Simulation summary

Calculations on a neutral Ni-on-Fe antisite in L12 Ni3Fe (space group #221) (supercell size: 32 atoms) with DFT-PBEsol yield an average nearest-neighbor outward relaxation at the defect site of 0.001 angstrom and a maximum host-atom displacement of 0.001 angstrom.
With DFT-PBEsol, we obtain for a neutral vacancy on the Y sublattice in YCu3Te3 (space group #148) (supercell size: 28 atoms) an average nearest-neighbor outward relaxation at the defect site of -0.031 angstrom and a maximum host-atom displacement of 0.306 angstrom.